First-principles data

formula	symmetry	theory	remark	result
SrNi$_2$BiSb	P2$_1$/m, #11	DFT-r2SCAN	-	EFG V$_{zz}$ (Sr) 1.70 ×10²¹ V/m²; EFG asymmetry parameter η at the Sr site 0.01; magnitude of the Sr quadrupole coupling constant 12.5 MHz; max. NQR freq. (Sr) 2.09 MHz; EFG V$_{zz}$ (Bi) -44.2 ×10²¹ V/m²; EFG asymmetry parameter η at the Bi site 0.07
TbPdTl	P$\bar{6}$2m, #189	DFT-r2SCAN	4f levels left out	computed E$_g$^SOC 0.00 eV
Ba$_3$SrZn$_8$	P3m1, #156	DFT-r2SCAN	-	spectral position of the reflectivity minimum 450 nm; R$_{min}$ at the reflectivity dip 57 %
La$_4$Mn$_2$As$_5$	P$\bar{3}$m1, #164	r2SCAN+rVV10	-	La 5d orbital occupancy per atom 2.0; La 4f orbital occupancy per atom 0.2; occupied La 4f band center relative to the Fermi level -1.91 eV; Mn 3d orbital occupancy per atom 5.5; occupied Mn 3d band center relative to the Fermi level -3.83 eV; As 4s orbital occupancy per atom 1.5
C$_9$H$_{12}$Br$_2$CuN$_4$O$_3$	P$\bar{1}$, #2	r2SCAN+rVV10	-	avg. Bader charge (Cu) 1.10 e; avg. Bader charge (C) 0.54 e; avg. Bader charge (O) -1.18 e; avg. Bader charge (N) -1.10 e; avg. Bader charge (H) 0.27 e; avg. Bader charge (Br) -0.65 e
Bi$_2$ZnPdO$_6$	R3, #146	DFT-r2SCAN	-	rate of change of the band gap with pressure 12.7 meV/GPa; computed change in band gap per unit volumetric strain -1.40 eV; computed direct-gap volume deformation potential a$_V$ -2.01 eV; bulk modulus B 110 GPa
Fr$_2$CuBrCl$_3$	I4mm, #107	r2SCAN+rVV10	-	magnitude of the Br quadrupole coupling constant 207 MHz; max. NQR freq. (Br) 103 MHz
Mg4Au5In	P4/mmm	DFT-r2SCAN	-	N(E$_F$) 0.27 per eV per atom
TiRuIr6	P4/mmm	DFT-r2SCAN	-	magnitude of the Ru quadrupole coupling constant 34.0 MHz; max. NQR freq. (Ru) 10.2 MHz
W$_{13}$Mo$_3$	Amm2, #38	DFT-r2SCAN	-	W 5d orbital occupancy per atom 4.9; occupied W 5d band center relative to the Fermi level -3.23 eV; Mo 4d orbital occupancy per atom 5.2; occupied Mo 4d band center relative to the Fermi level -3.14 eV
YAuAl3	Pnma	DFT-r2SCAN	-	optical reflectivity R at 450 nm 57 %; optical reflectivity R at 550 nm 58 %; optical reflectivity R at 633 nm 57 %; optical reflectivity R at 650 nm 57 %
Cr2AlB2	Cmmm	DFT-r2SCAN	-	avg. Bader charge (Cr) 0.39 e; avg. Bader charge (Al) 1.60 e; avg. Bader charge (B) -1.19 e